DFT results

At the HSE06 on r2SCAN geometries level, an In atom (neighbours O at 2.14, 2.16, 2.19, 2.22, 2.23 and 2.36 Å; nearest metal Ga at 3.00 Å; 4.99 Å from the defect) at an O vacancy (charge +1; the missing O was bonded to 1 In and 2 Zn; nearest metals Zn at 2.1 Å, Zn at 2.2 Å, In at 2.2 Å, Zn at 3.5 Å and In at 5.0 Å) in amorphous InGaZnO4 of low density (5.24 g/cm³) (remark: a learned potential made the glass; this form is never the stable one in HSE06) shows a l = 0 component of the spin population in the atom's PAW augmentation sphere of 0.010 electrons, a spin-up minus spin-down p occupancy of the atom's PAW sphere of 0.004 electrons and a d spin density integrated over the atom's PAW sphere of 0.001 electrons.